First-principles data

Within r²SCAN, BiZnO2Cl [P4mm, no. 99] is found to have a theoretical density of 6.34 g/cm³, a decomposition energy ΔE_d (compound minus competing phases) of 29 meV/atom and a cohesive energy of 3.62 eV per atom.